Simulation summary

r²SCAN+rVV10 gives HgMoSe2 (No. 187) a shear elastic modulus of 20 GPa and a modulus of elasticity of 51 GPa. r2SCAN meta-GGA gives Ni2Pt9CuZn3Al (No. 47) an energy relative to competing phases of 23 meV/atom and a crystal binding energy relative to isolated atoms of 4.98 eV/atom. DD-r²SCANH gives carborundum (No. 166) a theoretical bandgap energy of 2.05 eV. Measurements on SiC (phase not stated) find a band gap of 3.0 eV (indirect, at low temperature). r2SCAN meta-GGA gives ScCo (No. 221) a root-mean-square band velocity at EF of 5.12 10⁵ m/s, a plasma frequency for light polarized along a of 3.52 eV, a b-axis plasma frequency of 3.52 eV and an ωp,c of 3.52 eV. r²SCAN+rVV10 gives K2MgSiS4 (No. 121) a flatness of the Wulff polyhedron of 1, an equilibrium crystal shape (ECS) sphericity Ψ of 0.87 and a formation energy of a 5 nm nanoparticle of -1.296 eV/atom. r2SCAN meta-GGA gives Hf3Au4Sn4(100) (No. 121) a specific surface energy of 1.41 J m⁻². r2SCAN meta-GGA predicts that SnV16S24 (No. 162) (remark: the magnetic order is undecided) has a site magnetic moment (max.) of 2.03 μB, a Js of 0.06 T and an absolute value of the spin polarization at EF of 38 %. HSE06 hybrid DFT predicts that Be2GeSiAs4 (No. 7) has a theoretical smallest direct band-gap energy Eg,dir of 1.58 eV, a theoretical band gap with SOC of 0.96 eV, a density of 4.51 g/cm³ and an energy relative to competing phases of 13 meV/atom. r2SCAN meta-GGA predicts that PbMg(BO3)2 (No. 148) has a net spin moment of 0.00 μ_B/atom. r²SCANh gives Ge15OsO32 (C2) (remark: the magnetic order is undecided) a net spin moment of 0.04 μ_B/atom. HSE06 hybrid DFT gives MgGa2Te4 (No. 166) a theoretical bandgap energy of 0.63 eV. r²SCAN+U predicts that AlIrV2O8 (C2/m) has a density of 5.34 g/cm³ and an energy relative to competing phases of 43 meV/atom. HSE06 hybrid DFT gives Cu12Zn6Ge5TeSe24 (No. 5) a density of 5.45 g/cm³. r²SCAN+rVV10 gives Al13AsP10S3(11-20) (No. 143) a specific surface energy of 1.01 J m⁻². HSE06 hybrid DFT predicts that Li3Ag14HBr18 (No. 157) has a theoretical smallest direct band-gap energy Eg,dir of 2.52 eV. r2SCAN meta-GGA predicts that Ti4Be2C5 (No. 164) has a bulk elastic modulus of 251 GPa.